DFT results

r²SCAN+rVV10 predicts that wurtzite GaN with Zr on 18.8% of the cation sites and compensating vacancies on 6.25% of the cation sites (stress-free, one quasi-random Ga36Zr9N48 cell, single domain) (remark: not checked against measurements) has an elastic constant C11 of 268 GPa, an elastic constant C12 of 125 GPa, an elastic constant C13 of 99 GPa, an elastic constant C33 of 286 GPa and an elastic constant C44 of 71 GPa. ωB97M-V/C-PCM//B3LYP-D4 predicts that the aqueous cleavage of the Si-O bond of SiF2-O in the ring SiF2O(SiH2O)3 (a cluster model of SiO2) by OH⁻ (3 further explicit waters, etchant at 1 mol/L, associative path) (remark: this method missed its lab check) has a free energy of activation ΔG_act (25 °C, max. rise from reactants or any prior minimum) of 59.8 kJ/mol and a decadic logarithm of the Eyring–Polanyi rate per bond in s⁻¹ at 25 °C with etchant at 1 mol dm⁻³ of 2.3. DFT-r2SCAN predicts that FeB-type TiSi (Pnma) (remark: not checked against measurements) has a spin-summed Fermi surface area of 9.80 Å⁻², a Fermi velocity averaged over the Fermi surface of 3.93 ×10⁵ m/s and a g(E_F), electronic density of states per atom at the Fermi level of 0.236 states/(eV atom). LAK on r²SCAN geometries gives an In atom (bonded to 6 O; 2.85 Å from the defect) at interstitial H (charge +1; as a hydroxyl; nearest metals Zn at 2.3 Å, Zn at 2.4 Å, In at 2.7 Å, In at 2.8 Å and Ga at 2.9 Å) in non-crystalline In–Ga–Zn oxide with [In]:[Ga]:[Zn] = 4:2:3 (remark: such values missed their lab check, which had only other elements; a learned potential made the glass; the structure isn't a minimum in HSE06; includes a lasting rearrangement of the glass) a ¹¹⁵In quadrupolar coupling constant C_Q of 207 MHz. r²SCAN+rVV10 on rescaled r²SCAN geometries predicts that O bound to the Al vacancy in cubic Al₃Sc (Pm3̄m, no. 221) (O next to 3 Al and 2 Sc, including the vacancy's formation, O taken from H2O with release of H2, removed Al referred to the pure element) (remark: not checked against measurements) has an energy of solution ΔE_sol (ZPE not included) of 0.55 eV and a solution energy E_sol with r²SCAN ZPE of 0.32 eV. PBE0-D3(BJ)/SMD//B3LYP-D4 predicts that the aqueous cleavage of the In-N bond of [In(OH)3-NH2]⁻ (a cluster model of InN in an alkali) by acid hydrolysis with H3O⁺ (3 further explicit waters, etchant at 1 mol/L, hydrolysis) (remark: this method missed its lab check; the metal has fewer neighbors than in many solids, so may react far more easily than its film; the metal may hold too few waters; ωB97M-V's barriers on metals are below measured ones) has a free energy of activation ΔG_act (25 °C, max. rise from reactants or any prior minimum) of 40.9 kJ/mol and a decadic logarithm of the Eyring–Polanyi rate per bond in s⁻¹ at 25 °C with etchant at 1 mol dm⁻³ of 5.6. r²SCAN + a Boltzmann-Landauer line model gives a polycrystalline θ-CuAl2 interconnect line with no liner (trench twice as deep as wide, 295 K, diffuse walls, grains as long as the conductor is wide) (remark: not checked against measurements; some of the line model's inputs missed their lab checks; the grain boundaries' resistance may not be converged) a linear resistance (R per unit length) of the line in a 8 nm wide trench of 1880 Ω/μm, a linear resistance (R per unit length) of the line in a 10 nm wide trench of 1020 Ω/μm, a linear resistance (R per unit length) of the line in a 15 nm wide trench of 340 Ω/μm, a linear resistance (R per unit length) of the line in a 20 nm wide trench of 160 Ω/μm and a linear resistance (R per unit length) of the line in a 50 nm wide trench of 16.6 Ω/μm. RPBE//rev-vdW-DF2 gives AlH3Cl adsorbed on Mo(110) (remark: the same calculation in rev-vdW-DF2 missed its lab check; a bond is so stretched that an adsorbate may be little more than its pieces; some starts fell apart, so it may be short-lived) a formation energy relative to Al(s), HCl(g) and H₂(g) of -2.82 eV.